DFT results

Q: What does PBEsol ΔSCF on r2SCAN+rVV10 geometries give for a C atom (in C9H24HfN3; bonded to 3 H and C; one of 3 alike) of the adsorbed product of the step Hf(NEtMe)4 → Hf(NEtMe)3* + NEtMe* on clean wurtzite ZnO(101̄0) (coverage = 0.75/nm2) (remark: its lab check passed, but had no case like this; the product may have lower forms)?
A: The C 1s binding energy (referenced to the vacuum level of the adsorbate-free surface, calibrated to one measured line) is 290.06 eV.

Task: estimate the harmonic transition-state theory on RPBE//rev-vdW-DF2 result for the reaction CH3NH* → CH3N* + H* on Cu(111).
Answer: log10 kf(200 °C) in s⁻¹ 0.5, log10 kf(300 °C) in s⁻¹ 2.7, log10 kf(400 °C) in s⁻¹ 4.3 and log10 of the reverse rate constant in s⁻¹ at 300 °C, per site at unit coverages 5.1